Relaxed structures from a DFT study of an O vacancy near the interface of amorphous ZrO2 on amorphous Al2O3

They can include metastable forms and reference structures, such as a clean host or a free molecule. Learned potentials proposed many of the starting structures, and made any amorphous part.

A periodic cell (Al52O157Zr40), relaxed in r2SCAN:
249
Lattice="11 0 0 0 11 0 0 0 23.5601" pbc="T T T"
Al 3.288 7.11 0.018
O 0.707 4.482 0.124
Zr 0.035 6.531 0.152
Zr 4.61 2.237 0.419
Zr 1.109 9.439 0.354
O 2.312 0.125 0.55
O 9.616 3.064 0.502
O 3.735 5.39 0.518
O 7.068 7.234 0.493
Zr 8.117 1.783 0.814
Zr 4.473 9.954 0.998
O 10.081 8.254 1.063
Zr 8.033 8.882 1.081
O 1.659 7.532 1.247
O 4.372 7.752 1.367
O 8.579 10.926 1.417
O 7.449 4.972 1.568
O 0.858 1.917 1.656
O 6.297 9.793 1.748
Zr 5.358 5.774 1.844
O 4.334 1.063 1.983
O 5.001 3.662 1.99
O 10.235 5.831 2.108
Zr 0.005 3.782 2.154
O 0.778 9.783 2.379
O 6.956 1.622 2.584
O 3.347 9.852 2.676
Zr 2.09 0.571 2.753
O 1.624 4.294 3.067
Zr 10.671 8.025 3.055
O 8.499 8.945 3.129
Zr 2.993 7.914 3.219
Zr 8.292 5.335 3.381
O 3.959 6.132 3.354
O 6.669 6.704 3.352
Zr 7.411 10.784 3.421
Zr 5.179 2.389 3.592
O 9.489 3.574 3.561
O 1.29 7.021 3.888
O 3.313 1.564 4.122
O 9.048 0.706 4.236
O 6.948 3.931 4.217
O 9.407 6.947 4.387
O 0.979 0.741 4.45
O 6.079 9.598 4.476
Zr 2.648 5.015 4.596
O 4.396 3.918 4.695
Zr 7.468 7.95 4.878
Zr 8.356 2.5 5.034
O 10.95 8.95 4.953
O 3.462 8.42 5.12
O 6.47 1.466 5.154
Zr 10.424 10.816 5.526
O 1.815 3.413 5.648
O 7.524 5.992 5.708
O 8.535 9.596 5.689
Zr 2.34 1.425 5.967
Zr 5.818 4.775 5.979
Zr 10.891 7.155 6.087
O 1.596 5.937 6.175
Zr 4.774 9.475 6.156
O 10.06 1.978 6.282
O 10.194 5.17 6.296
O 4.144 0.451 6.357
O 4.16 5.94 6.449
O 7.713 3.465 6.721
O 6.495 8.337 6.667
O 1.31 10.869 6.761
O 4.871 3.291 7.2
Zr 0.748 4.136 7.225
Zr 5.785 1.463 7.451
Zr 8.495 5.251 7.545
O 1.11 8.11 7.457
O 7.813 0.828 7.621
Zr 7.824 9.714 7.588
O 9.952 10.483 7.598
Zr 2.884 6.926 7.693
O 9.397 7.314 7.665
O 1.603 2.335 7.939
O 6.431 5.337 7.964
O 3.764 8.776 7.968
O 5.842 10.397 7.952
Zr 9.583 1.632 8.258
O 10.026 3.755 8.449
Zr 0.776 9.9 8.455
O 1.546 5.473 8.557
O 4.065 1.082 9.014
Zr 5.118 4.266 9.035
O 6.227 2.476 9.226
O 4.111 6.1 9.445
O 0.038 0.774 9.546
O 8.409 9.3 9.496
O 8.589 5.598 9.581
Zr 4.343 10.083 9.551
Zr 2.252 1.817 9.838
O 3.238 3.673 9.786
O 2.22 10.481 9.814
Zr 9.487 7.457 9.912
O 0.076 8.738 10.035
O 8.953 2.183 10.134
O 5.8 8.527 10.18
O 2.313 7.443 10.308
Zr 2.143 5.353 10.503
Zr 9.601 4.076 10.639
O 0.857 3.716 10.68
O 5.848 10.983 10.745
Zr 5.572 1.931 11.097
O 5.59 4.084 11.08
O 10.661 6.077 11.096
Zr 4.483 7.322 11.12
Zr 7.314 9.645 11.201
Zr 10.195 0.885 11.478
O 3.692 9.186 11.452
O 3.672 1.671 11.563
O 8.473 7.86 11.598
Zr 1.569 8.996 11.557
O 1.272 1.464 11.842
O 8.248 0.359 11.969
O 8.23 4.483 12.163
O 3.253 5.91 12.211
O 6.176 6.59 12.227
O 10.163 2.774 12.285
Al 6.507 4.855 12.303
O 10.915 10.101 12.298
Al 0.874 3.207 12.424
O 6.44 2.098 12.938
Al 10.784 6.326 12.874
Al 2.705 1.256 13.02
O 1.147 7.511 12.978
Al 7.577 7.363 13.123
O 0.676 4.826 13.23
O 6.997 9.117 13.167
O 2.104 10.449 13.381
Al 8.12 1.377 13.529
O 2.167 2.925 13.673
O 9.121 6.339 13.69
Al 2.74 6.639 13.789
O 4.19 0.641 13.937
O 9.862 0.78 13.876
O 3.686 8.162 13.993
Al 0.3 10.628 14.042
O 6.596 4.633 14.065
Al 8.39 4.575 14.144
Al 3.616 9.94 14.332
Al 5.606 1.526 14.428
O 8.67 2.848 14.479
O 7.047 0.494 14.727
O 4.325 5.867 14.722
Al 6.896 9.725 14.826
Al 1.529 4.205 14.866
O 6.809 7.296 14.893
O 0.904 1.136 15.145
Al 10.25 2.128 15.131
O 1.812 6.04 15.198
Al 4.962 7.527 15.16
Al 5.361 4.617 15.324
O 5.237 9.479 15.395
O 5.185 2.839 15.542
O 10.887 3.814 15.549
O 10.879 9.649 15.465
O 8.261 9.177 15.79
O 2.961 10.315 15.926
O 8.436 5.202 15.96
Al 8.232 7.317 16.076
Al 1.95 0.615 16.4
O 2.534 3.999 16.371
O 9.993 7.09 16.384
O 9.638 1.196 16.514
Al 9.351 10.379 16.549
Al 10.235 5.212 16.623
O 4.388 7.465 16.84
Al 0.18 8.392 16.774
Al 2.314 5.806 16.948
O 5.833 4.924 17.067
Al 4.371 10.116 17.111
O 5.108 0.693 17.23
Al 5.431 2.349 17.279
O 7.184 2.804 17.496
Al 7.622 4.62 17.478
O 0.673 5.599 17.595
Al 8.46 1.619 17.728
O 7.399 7.178 17.669
O 2.393 1.537 17.758
O 7.976 10.941 17.784
O 10.329 9.695 17.852
Al 2.532 3.328 18.008
Al 5.667 7.629 18.005
O 9.554 4.348 18.092
O 5.567 9.356 18.248
O 2.895 10.042 18.338
O 4.378 3.143 18.541
O 3.193 5.309 18.45
Al 4.936 4.993 18.682
Al 2.041 8.528 18.724
Al 6.953 10.169 18.948
O 1.099 3.524 19.092
Al 0.09 5.052 19.235
O 7.579 5.068 19.226
O 9.072 2.028 19.3
Al 2.657 0.441 19.429
O 5.436 6.606 19.384
Al 7.986 6.903 19.465
Al 10.681 10.336 19.455
O 0.838 0.62 19.696
O 9.718 6.782 19.675
O 7.691 8.785 19.749
Al 8.777 3.8 19.756
O 0.673 8.957 19.877
O 3.019 7.888 20.079
O 1.059 6.189 20.224
O 6.679 0.398 20.262
O 2.728 1.999 20.329
Al 0.953 2.297 20.356
O 5.324 4.417 20.445
Al 3.955 3.2 20.556
Al 10.981 7.527 20.616
O 9.431 10.781 20.587
Al 8.232 1.263 20.717
O 10.218 4.175 20.728
O 3.722 10.616 20.718
Al 2.685 6.253 20.897
O 7.795 3.021 21.047
Al 5.712 6.065 21.188
O 7.293 6.895 21.236
O 2.952 4.476 21.332
Al 3.918 8.836 21.31
Al 5.247 0.253 21.424
Al 7.223 8.636 21.448
O 5.026 2.198 21.569
O 5.626 9.327 21.664
Al 6.341 3.435 21.844
O 4.297 6.93 21.887
O 0.438 2.377 22.074
O 0.028 8.057 22.321
Al 9.486 10.614 22.341
O 8.421 0.997 22.49
Al 10.325 3.826 22.539
O 6.328 5.039 22.611
O 1.944 6.326 22.619
O 8.366 9.28 22.619
O 9.397 5.476 22.931
O 3.083 8.903 22.992
Al 2.467 4.533 23.087
O 0.026 10.943 23.084
O 5.084 0.336 23.202
O 2.734 2.752 23.418
Al 1.248 1.508 23.482
O 6.554 2.676 23.494
Al 7.724 5.7 23.481

A periodic cell (Al52O157Zr40, charge +2), relaxed in r2SCAN:
249
Lattice="11 0 0 0 11 0 0 0 23.5601" pbc="T T T"
O 0.711 4.43 0.215
Zr 0.028 6.481 0.227
Al 3.219 7.029 0.345
Zr 4.609 2.084 0.42
O 7.192 7.238 0.377
Zr 1.114 9.406 0.382
O 2.342 0.062 0.62
O 9.579 3.043 0.586
O 3.723 5.306 0.678
Zr 8.117 1.713 0.814
O 8.86 10.848 0.898
Zr 8.07 8.896 1.01
O 10.102 8.204 1.06
Zr 4.51 9.887 1.181
O 1.662 7.473 1.395
O 7.396 4.938 1.572
O 4.413 7.657 1.594
O 0.849 1.868 1.671
O 6.408 9.848 1.784
O 4.394 0.916 2.029
O 4.993 3.516 2.01
Zr 5.325 5.637 2
O 10.183 5.768 2.127
Zr 0.031 3.718 2.216
O 0.704 9.799 2.382
O 7.02 1.451 2.575
Zr 2.058 0.515 2.786
O 3.298 9.761 2.826
O 1.639 4.293 3.094
Zr 10.615 8.078 3.07
O 8.516 8.97 3.09
Zr 8.324 5.295 3.361
O 6.67 6.648 3.367
Zr 2.977 7.835 3.413
O 3.95 6.039 3.502
Zr 5.199 2.254 3.585
O 9.513 3.566 3.618
Zr 7.358 10.674 3.654
O 1.179 7.086 4.005
O 9.09 0.706 4.138
O 3.288 1.52 4.111
O 6.936 3.848 4.17
O 9.357 6.932 4.381
O 0.969 0.715 4.484
O 5.946 9.405 4.466
O 4.424 3.758 4.718
Zr 2.694 4.847 4.681
Zr 7.436 7.85 4.89
Zr 8.359 2.458 4.998
O 10.817 8.958 4.988
O 6.519 1.297 5.111
O 3.386 8.204 5.359
Zr 10.383 10.835 5.509
O 8.33 9.734 5.579
O 1.765 3.308 5.667
O 7.501 5.909 5.692
Zr 2.357 1.348 5.994
Zr 5.84 4.643 5.976
Zr 10.913 7.105 6.023
O 1.585 5.843 6.149
Zr 4.767 9.376 6.224
O 4.177 0.346 6.268
O 9.992 1.927 6.282
O 10.165 5.159 6.302
O 4.133 5.75 6.475
O 7.662 3.409 6.687
O 6.51 8.236 6.69
O 1.308 10.82 6.778
O 4.834 3.177 7.19
Zr 0.7 4.098 7.23
O 1.07 8.048 7.43
Zr 5.745 1.366 7.464
Zr 8.463 5.235 7.54
O 9.905 10.41 7.546
Zr 2.873 6.878 7.613
O 9.296 7.342 7.63
Zr 7.815 9.641 7.581
O 7.764 0.763 7.693
O 1.511 2.287 7.923
O 5.818 10.296 7.941
O 6.405 5.248 7.966
O 3.743 8.706 8.026
Zr 9.522 1.592 8.266
O 9.959 3.726 8.425
Zr 0.722 9.833 8.435
O 1.503 5.465 8.533
O 3.955 0.976 8.826
Zr 5.04 4.205 9.003
O 6.152 2.414 9.227
O 4.053 6.058 9.41
O 10.95 0.696 9.521
O 8.392 9.307 9.514
O 8.568 5.591 9.57
Zr 4.293 10.049 9.562
Zr 2.236 1.762 9.754
O 3.161 3.641 9.759
O 2.164 10.419 9.825
Zr 9.441 7.456 9.9
O 0.039 8.709 10.045
O 8.907 2.181 10.138
O 5.782 8.507 10.178
O 2.261 7.424 10.317
Zr 2.087 5.356 10.474
O 0.762 3.75 10.629
Zr 9.575 4.067 10.611
O 5.828 10.973 10.668
Zr 5.649 1.908 11.116
O 5.553 4.071 11.054
O 10.617 6.089 11.096
Zr 4.453 7.277 11.055
Zr 7.274 9.635 11.192
O 3.717 1.586 11.395
Zr 10.161 0.857 11.461
Zr 1.549 8.99 11.543
O 3.669 9.136 11.466
O 8.442 7.858 11.607
O 1.275 1.461 11.72
O 8.189 0.369 11.945
O 8.205 4.499 12.153
O 3.224 5.951 12.212
O 6.139 6.599 12.223
O 10.155 2.745 12.285
Al 0.864 3.192 12.341
Al 6.475 4.866 12.259
O 10.922 10.12 12.308
Al 2.733 1.251 12.845
O 6.492 2.166 12.944
Al 10.752 6.326 12.857
O 1.105 7.507 13.027
Al 7.54 7.377 13.11
O 0.675 4.828 13.199
O 6.962 9.131 13.185
O 2.1 10.516 13.395
Al 8.116 1.38 13.519
O 2.245 2.952 13.47
O 9.097 6.337 13.727
O 4.248 0.684 13.774
Al 2.68 6.692 13.767
O 9.784 0.75 13.873
O 6.562 4.656 14.037
Al 8.352 4.572 14.07
Al 0.299 10.696 14.055
O 3.539 8.255 14.153
Al 5.619 1.563 14.374
Al 3.575 10.077 14.405
O 8.66 2.877 14.465
O 7.027 0.526 14.736
O 4.325 5.946 14.667
Al 1.544 4.21 14.753
Al 6.883 9.764 14.839
O 6.792 7.324 14.897
O 0.846 1.293 14.96
Al 10.22 2.155 15.076
Al 4.967 7.609 15.089
Al 5.281 4.624 15.228
O 1.91 5.95 15.273
O 5.202 9.544 15.427
O 5.166 2.84 15.509
O 10.881 3.908 15.52
O 10.842 9.706 15.469
O 8.251 9.193 15.82
O 3.083 10.911 15.924
Al 2.24 1.507 15.974
O 2.506 3.371 16.004
O 8.385 5.194 15.98
Al 8.235 7.356 16.043
O 10.03 7.071 16.4
O 9.62 1.237 16.48
Al 10.134 5.239 16.481
Al 9.376 10.417 16.561
Al 2.715 6.64 16.787
O 4.376 7.415 16.787
Al 0.142 8.481 16.751
O 5.666 4.901 17.02
Al 4.338 10.396 17.16
Al 5.424 2.507 17.283
O 1.627 7.857 17.307
Al 7.399 4.766 17.402
O 5.235 0.84 17.453
O 7.191 2.93 17.451
Al 8.4 1.658 17.648
O 7.352 7.103 17.621
O 2.145 1.784 17.665
Al 2.434 3.566 17.822
O 7.971 10.972 17.771
O 3.031 5.322 17.931
O 10.314 9.654 17.896
Al 5.643 7.653 18.003
O 10.122 4.713 18.119
O 5.491 9.378 18.188
O 2.944 10.314 18.42
O 4.211 3.223 18.487
Al 4.702 5.018 18.606
Al 6.896 10.197 18.893
Al 2.317 0.823 19.038
O 7.806 5.093 19.083
O 9.061 2.082 19.197
O 1.262 3.749 19.203
O 5.275 6.562 19.304
Al 8.13 6.943 19.398
Al 0.09 5.129 19.525
Al 10.62 10.419 19.474
O 0.624 0.849 19.576
O 7.682 8.783 19.624
Al 8.777 3.765 19.757
O 9.852 6.904 19.779
Al 2.547 9.299 19.761
O 0.797 9.203 20.044
O 6.613 0.34 20.261
O 5.256 4.389 20.347
O 1.162 6.252 20.313
O 2.668 1.916 20.359
Al 0.9 2.449 20.415
O 3.105 7.821 20.378
Al 8.2 1.234 20.643
Al 3.901 3.145 20.553
O 9.389 10.808 20.633
Al 0.152 7.671 20.671
O 10.223 4.084 20.775
O 7.677 2.991 20.888
O 3.637 10.241 20.913
O 7.307 6.853 21.049
Al 5.763 5.974 21.13
Al 2.731 6.223 21.153
Al 5.184 0.093 21.433
O 2.951 4.42 21.426
Al 7.343 8.587 21.371
O 4.968 2.126 21.569
Al 4.131 8.576 21.674
O 5.764 9.241 21.723
Al 6.316 3.33 21.847
O 4.419 6.773 22.025
O 0.458 2.402 22.143
O 8.422 1.151 22.403
O 0.214 8.038 22.402
O 6.434 4.96 22.506
O 8.488 9.202 22.516
Al 9.436 10.713 22.515
Al 10.324 3.773 22.656
O 1.986 6.255 22.789
O 9.424 5.421 22.945
O 0.145 10.928 22.99
O 5.017 0.191 23.214
Al 2.482 4.444 23.212
O 3.194 8.768 23.233
Al 1.26 1.428 23.497
O 6.52 2.602 23.494
O 2.748 2.671 23.475
Al 7.733 5.637 23.5

A periodic cell (Al52O157Zr40, charge +2), relaxed in r2SCAN:
249
Lattice="11 0 0 0 11 0 0 0 23.5601" pbc="T T T"
Al 7.712 5.713 0.003
O 0.669 4.536 0.129
Zr 10.981 6.595 0.134
Al 3.25 7.155 0.117
Zr 4.576 2.255 0.433
Zr 1.075 9.508 0.366
O 9.568 3.131 0.509
O 3.698 5.421 0.548
O 7.077 7.261 0.532
O 2.262 0.188 0.573
Zr 8.104 1.802 0.806
O 10.054 8.334 0.966
Zr 8 8.961 0.977
Zr 4.446 10.011 1.082
O 1.607 7.579 1.296
O 8.586 10.963 1.412
O 4.338 7.778 1.454
O 0.797 1.971 1.644
O 7.398 4.963 1.603
O 6.296 9.845 1.729
Zr 5.317 5.785 1.901
O 4.334 1.052 1.999
O 4.955 3.662 2.025
O 10.182 5.909 2.072
Zr 10.974 3.836 2.15
O 0.671 9.861 2.349
O 6.949 1.615 2.584
O 3.244 9.865 2.715
Zr 2.023 0.618 2.76
O 1.61 4.345 3.028
Zr 10.551 8.114 2.982
O 8.482 8.931 3.057
Zr 2.928 7.917 3.257
Zr 8.255 5.345 3.401
O 3.9 6.125 3.385
O 6.61 6.691 3.378
Zr 7.428 10.78 3.444
Zr 5.184 2.357 3.593
O 9.498 3.643 3.607
O 1.157 7.068 3.954
O 3.272 1.608 4.096
O 9.068 0.752 4.202
O 6.927 3.918 4.219
O 9.374 6.966 4.373
O 6.033 9.563 4.424
O 0.963 0.755 4.476
Zr 2.678 4.909 4.591
O 4.402 3.863 4.742
Zr 7.435 7.947 4.854
O 10.887 9.018 4.884
Zr 8.342 2.516 5.035
O 3.387 8.377 5.144
O 6.497 1.439 5.152
Zr 10.386 10.848 5.524
O 1.713 3.366 5.597
O 8.433 9.675 5.632
O 7.498 5.98 5.712
Zr 0.082 7.147 5.837
Zr 2.358 1.411 5.968
Zr 5.814 4.729 6.022
Zr 4.767 9.423 6.127
O 4.188 0.398 6.249
O 1.67 5.857 6.153
O 10.041 1.98 6.319
O 10.196 5.37 6.42
O 4.186 5.901 6.489
O 6.46 8.273 6.618
O 7.721 3.498 6.713
O 1.351 10.845 6.767
O 4.855 3.206 7.223
Zr 0.698 4.114 7.199
Zr 5.786 1.355 7.432
O 1.033 8.012 7.434
Zr 8.433 5.333 7.546
Zr 7.867 9.548 7.601
O 9.957 10.416 7.553
O 7.807 0.765 7.664
Zr 2.888 6.847 7.726
O 8.995 7.547 7.812
O 1.63 2.362 7.891
O 5.85 10.292 7.923
O 6.39 5.25 8.031
O 3.736 8.708 7.972
Zr 9.524 1.603 8.271
O 9.94 3.745 8.417
Zr 0.789 9.842 8.402
O 1.533 5.382 8.572
O 4.008 0.94 8.819
Zr 5.067 4.142 9.061
O 6.197 2.371 9.244
O 0.062 0.729 9.443
O 4.103 6.014 9.427
Zr 4.372 9.998 9.527
O 8.579 5.631 9.588
O 8.491 9.489 9.609
Zr 2.332 1.724 9.714
O 2.237 10.364 9.82
O 3.146 3.638 9.887
Zr 9.46 7.547 9.889
O 0.085 8.76 10.075
O 5.862 8.454 10.175
O 9.05 2.176 10.255
O 2.283 7.364 10.272
Zr 9.571 4.155 10.543
Zr 2.024 5.317 10.55
O 0.621 3.669 10.733
O 5.909 10.941 10.66
O 5.658 4 11.106
O 10.645 6.072 11.056
Zr 4.537 7.201 11.054
Zr 5.762 1.861 11.18
Zr 7.331 9.641 11.239
Zr 10.292 0.778 11.391
O 3.841 1.559 11.412
O 3.725 9.046 11.435
Zr 1.611 8.957 11.527
O 1.414 1.413 11.616
O 8.473 7.844 11.601
O 8.363 0.29 12.096
O 8.328 4.347 12.214
O 3.285 5.884 12.207
O 6.226 6.501 12.239
Al 6.585 4.777 12.32
Al 0.879 3.041 12.4
O 10.948 10.15 12.378
Al 2.829 1.178 12.832
Al 10.753 6.242 12.837
O 10.405 2.179 12.883
O 1.139 7.394 12.919
O 6.553 1.986 13.05
O 0.664 4.716 13.148
Al 7.593 7.326 13.095
O 7.005 9.064 13.206
O 2.176 10.47 13.322
O 2.257 2.825 13.535
Al 8.165 1.167 13.677
O 9.095 6.284 13.709
Al 2.656 6.626 13.708
O 4.319 0.567 13.785
O 6.63 4.55 14.085
O 3.548 8.15 14.114
Al 0.378 10.555 14.128
Al 8.426 4.456 14.188
Al 3.58 9.985 14.384
Al 5.654 1.431 14.472
O 8.62 2.72 14.542
O 9.567 0.278 14.589
Al 1.525 4.055 14.771
O 4.409 5.802 14.808
O 6.998 0.319 14.902
Al 6.878 9.502 14.906
O 6.731 7.385 14.954
O 0.825 1.116 15.073
Al 10.256 2.132 15.078
O 1.964 5.784 15.147
O 0.419 9.147 15.125
Al 4.825 7.491 15.2
Al 5.42 4.513 15.359
O 10.825 3.919 15.467
O 5.166 9.38 15.521
O 5.25 2.696 15.678
O 8.432 9.13 15.839
O 3.128 10.833 15.904
O 8.362 5.176 16.005
Al 8.071 7.118 16.12
Al 2.171 1.316 16.176
O 2.338 3.169 16.15
Al 10.303 8.686 16.286
Al 9.05 10.896 16.351
O 9.828 7.037 16.457
Al 10.313 5.258 16.629
O 9.741 1.579 16.7
Al 2.52 6.06 16.827
O 3.962 7.338 16.887
O 5.811 4.907 17.095
Al 4.282 10.252 17.163
Al 5.524 2.288 17.449
Al 7.571 4.685 17.543
O 0.845 5.822 17.502
O 10.248 10.008 17.475
O 7.926 0.207 17.748
O 5.332 0.595 17.683
O 7.206 2.906 17.671
O 7.162 7.153 17.66
O 2.537 1.492 17.882
Al 8.57 1.857 17.886
Al 2.557 3.299 17.953
O 3.23 5.017 18.03
Al 5.399 7.561 18.021
O 9.693 4.512 18.157
O 5.388 9.267 18.206
O 2.812 10.011 18.289
O 4.428 3.068 18.652
Al 4.905 4.878 18.697
Al 6.686 10.41 18.759
O 1.139 3.558 19.044
Al 2.064 8.764 19.113
Al 0.211 5.102 19.174
O 7.589 5.174 19.248
Al 10.548 10.478 19.186
Al 2.62 0.527 19.415
O 9.196 2.196 19.445
O 5.111 6.535 19.371
Al 7.908 7.069 19.404
O 0.791 0.639 19.64
O 0.443 8.976 19.581
O 7.569 8.992 19.555
O 9.611 6.938 19.665
Al 8.829 3.987 19.86
O 1.105 6.347 20.124
O 6.634 0.523 20.253
Al 0.873 2.329 20.334
O 2.972 7.995 20.291
O 2.643 2.024 20.44
O 5.295 4.431 20.494
O 9.395 10.843 20.467
Al 3.89 3.215 20.631
Al 10.893 7.594 20.57
Al 8.209 1.354 20.73
O 3.686 10.647 20.684
O 10.314 4.346 20.754
O 7.817 3.138 21.101
Al 2.643 6.344 21.051
O 7.131 7.082 21.068
Al 5.656 6.115 21.2
O 2.905 4.56 21.34
Al 7.201 8.825 21.274
Al 5.207 0.338 21.429
Al 3.952 8.919 21.465
O 4.993 2.246 21.621
O 5.626 9.452 21.675
Al 6.325 3.498 21.869
O 4.28 6.991 21.971
O 0.368 2.425 22.062
O 0.064 8.131 22.241
Al 9.511 10.647 22.218
O 8.435 1.022 22.469
O 8.366 9.324 22.503
Al 10.305 3.883 22.552
O 6.363 5.125 22.589
O 1.9 6.386 22.68
O 9.358 5.539 22.925
O 0.03 10.98 23.004
Al 2.431 4.565 23.131
O 3.085 8.959 23.082
O 4.987 0.36 23.208
O 2.7 2.793 23.417
Al 1.202 1.555 23.466
O 6.52 2.713 23.509

A periodic cell (Al52O157Zr40, charge +2), relaxed in r2SCAN:
249
Lattice="11 0 0 0 11 0 0 0 23.5601" pbc="T T T"
O 7.192 7.575 0.003
O 0.727 4.533 0.126
Zr 0.031 6.598 0.1
Al 3.282 7.136 0.13
Zr 4.649 2.222 0.436
Zr 1.176 9.489 0.415
O 9.627 3.166 0.525
O 2.357 0.171 0.609
O 3.691 5.402 0.586
Zr 8.205 1.804 0.831
O 10.175 8.327 1.003
Zr 8.158 9.054 1.049
Zr 4.55 9.961 1.117
O 1.708 7.551 1.266
O 4.428 7.736 1.449
O 8.719 10.969 1.405
O 7.416 5.287 1.461
O 0.867 1.958 1.635
O 6.395 9.853 1.792
Zr 5.279 5.72 1.932
O 4.39 1.048 2.019
O 5.026 3.643 1.994
Zr 0.048 3.832 2.14
O 10.24 5.912 2.071
O 0.784 9.817 2.405
O 7.01 1.612 2.566
O 3.344 9.848 2.733
Zr 2.109 0.612 2.765
Zr 10.629 8.05 3.043
O 1.647 4.327 3.092
O 8.548 8.927 3.102
Zr 8.298 5.378 3.288
Zr 2.962 7.916 3.292
O 3.923 6.121 3.427
O 6.629 6.721 3.377
O 9.494 3.641 3.501
Zr 7.437 10.784 3.54
Zr 5.231 2.346 3.601
O 1.216 7.075 3.954
O 9.133 0.79 4.123
O 3.331 1.578 4.124
O 6.958 3.96 4.155
O 9.361 6.915 4.37
O 6.014 9.525 4.446
O 1.002 0.774 4.456
O 4.43 3.859 4.73
Zr 2.686 4.95 4.658
Zr 7.437 7.923 4.856
Zr 8.371 2.54 4.956
O 10.839 8.959 4.962
O 6.554 1.387 5.052
O 3.409 8.37 5.188
Zr 10.412 10.863 5.456
O 8.384 9.79 5.55
O 1.809 3.366 5.665
O 7.452 5.999 5.763
Zr 2.381 1.399 5.981
Zr 5.808 4.728 6.032
Zr 10.919 7.118 6.014
O 1.593 5.882 6.178
Zr 4.774 9.433 6.157
O 4.201 0.409 6.286
O 10.023 1.985 6.255
O 10.173 5.161 6.286
O 4.143 5.884 6.464
O 7.673 3.453 6.668
O 6.519 8.325 6.66
O 1.331 10.843 6.73
Zr 0.706 4.102 7.213
O 4.827 3.212 7.265
O 1.092 8.065 7.422
Zr 5.727 1.393 7.546
Zr 8.451 5.234 7.513
Zr 7.817 9.722 7.53
O 9.921 10.464 7.502
O 9.341 7.336 7.605
O 7.762 0.821 7.661
Zr 2.866 6.88 7.706
O 1.539 2.3 7.932
O 6.386 5.208 8.039
O 3.763 8.712 7.989
O 5.822 10.328 7.968
Zr 9.543 1.619 8.221
O 9.964 3.733 8.42
Zr 0.726 9.872 8.372
O 1.527 5.422 8.557
O 3.928 0.961 8.854
Zr 5.084 4.124 9.128
O 6.113 2.331 9.364
O 10.954 0.714 9.499
O 8.544 5.573 9.545
O 4.085 5.993 9.482
O 8.41 9.335 9.459
Zr 4.302 10.035 9.548
Zr 2.241 1.763 9.778
Zr 9.471 7.438 9.786
O 2.158 10.399 9.799
O 3.166 3.615 9.87
O 0.054 8.694 9.956
O 8.887 2.168 10.101
O 5.791 8.476 10.2
O 2.297 7.397 10.257
Zr 2.063 5.322 10.503
O 0.734 3.696 10.586
Zr 9.54 4.052 10.59
O 5.82 10.93 10.694
O 10.601 6.045 10.993
Zr 4.439 7.263 11.084
Zr 7.3 9.608 11.132
O 5.526 3.927 11.228
Zr 10.114 0.875 11.415
Zr 5.712 1.81 11.376
Zr 1.522 9.034 11.432
O 3.775 1.517 11.536
O 8.458 7.798 11.477
O 3.655 9.115 11.466
O 1.286 1.445 11.722
O 8.144 0.396 11.984
O 8.144 4.417 12.189
O 6.138 6.562 12.237
O 10.879 10.136 12.191
O 10.123 2.706 12.273
Al 0.823 3.149 12.302
Al 6.431 4.839 12.345
O 3.217 5.945 12.273
Al 10.67 6.284 12.757
O 0.984 7.509 12.83
Al 2.724 1.234 12.953
Al 7.619 7.301 12.969
O 0.602 4.792 13.075
O 7.131 9.037 13.135
O 6.344 1.758 13.333
O 2.096 10.454 13.275
O 2.102 2.88 13.555
Al 2.415 6.776 13.636
Al 8.068 1.219 13.665
O 9.042 6.305 13.659
Al 0.314 10.594 13.946
O 9.816 0.676 13.963
O 4.044 0.666 14.114
Al 8.321 4.495 14.126
O 6.505 4.695 14.113
O 3.524 8.083 14.133
Al 3.501 9.913 14.337
O 8.614 2.784 14.465
Al 1.456 4.125 14.704
Al 6.932 9.397 14.823
Al 5.518 1.24 14.924
O 1.759 5.91 15.011
O 6.686 7.416 15.03
O 0.221 9.259 15.01
O 7.316 0.21 15.078
Al 10.216 2.112 15.116
O 0.853 1.097 15.173
Al 4.796 7.573 15.339
O 5.212 9.491 15.261
O 10.824 3.832 15.452
Al 5.428 4.605 15.504
O 4.219 5.863 15.467
O 5.269 2.865 15.699
O 8.448 9.074 15.827
O 8.361 5.167 15.972
O 2.902 10.222 15.977
Al 8.079 7.066 16.147
O 2.439 3.775 16.22
Al 2.067 0.687 16.309
Al 10.28 8.686 16.258
O 9.866 7.01 16.398
Al 8.704 10.756 16.478
O 9.507 1.372 16.561
Al 10.338 5.224 16.581
Al 2.549 5.559 16.605
O 5.149 0.667 16.771
O 4.343 7.975 17.052
Al 4.409 9.981 17.068
O 5.973 4.953 17.192
Al 5.487 2.283 17.377
O 0.856 5.695 17.448
O 10.161 9.968 17.502
Al 7.704 4.571 17.559
O 7.197 2.812 17.691
O 2.52 1.495 17.754
O 7.359 7.28 17.766
Al 8.566 1.79 17.934
Al 2.606 3.305 17.938
O 7.866 0.15 17.991
O 9.66 4.386 18.061
O 3.311 5.173 18.184
Al 5.687 7.809 18.209
O 5.679 9.562 18.384
O 2.981 10.052 18.386
O 4.427 3.035 18.603
Al 4.997 4.986 18.698
O 1.178 3.541 19.02
Al 2.224 8.68 19.019
Al 0.268 5.119 19.126
Al 7.073 10.199 19.239
Al 10.644 10.424 19.174
O 7.686 5.121 19.251
Al 2.696 0.503 19.447
O 9.264 2.174 19.448
O 5.329 6.635 19.435
Al 8.055 6.936 19.515
O 0.577 8.92 19.474
O 0.862 0.623 19.614
O 9.792 6.768 19.608
Al 8.91 3.958 19.864
O 7.725 8.741 19.944
O 1.23 6.317 20.075
Al 0.927 2.338 20.323
O 3.069 7.989 20.294
O 6.759 0.523 20.413
O 2.707 2.024 20.383
O 5.362 4.412 20.428
O 9.467 10.814 20.426
Al 0.025 7.557 20.514
Al 3.964 3.208 20.592
O 10.401 4.298 20.735
Al 8.322 1.39 20.795
O 3.781 10.656 20.762
Al 2.729 6.318 21.031
O 7.889 3.154 21.124
Al 5.688 6.049 21.208
O 7.335 6.761 21.221
O 2.994 4.532 21.348
Al 5.303 0.291 21.497
Al 4.031 8.9 21.488
O 5.042 2.236 21.628
O 5.728 9.359 21.711
Al 7.284 8.476 21.762
Al 6.38 3.458 21.895
O 4.34 6.952 21.983
O 0.451 2.417 22.064
O 0.097 8.1 22.187
Al 9.665 10.661 22.186
O 8.675 1.086 22.486
Al 10.363 3.876 22.553
O 1.952 6.368 22.647
O 8.533 9.419 22.581
O 6.257 5.054 22.657
O 9.412 5.546 22.89
O 0.196 10.954 22.96
Al 2.481 4.541 23.117
O 3.16 8.941 23.1
O 5.104 0.325 23.255
Al 7.696 5.883 23.315
O 2.773 2.768 23.417
Al 1.292 1.53 23.462
O 6.612 2.645 23.505
